Calculated properties

hybrid DFT (HSE06) gives wurtzite ZnO with Al on 8.33% of the cation sites and compensating vacancies on 4.17% of the cation sites (stress-free, one quasi-random Zn42Al4O48 cell, single domain) (remark: not checked against measurements) an elastic constant C11 of 198 GPa, an elastic constant C12 of 107 GPa, an elastic constant C13 of 92 GPa, an elastic constant C33 of 198 GPa and an elastic constant C44 of 43 GPa.
r2SCAN+rVV10//rev-vdW-DF2 predicts that *SiHCl₃ → *SiHCl₂ + *Cl over Rh(211) (remark: not checked against measurements; the slab's lower magnetic state isn't used) has a ΔE of reaction with adsorbates at infinite separation of -2.15 eV.